According to DFT-PBEsol, HgLiFrSe₂ in I4̄m2, No. 119 has a CBM effective mass of 0.11 m0.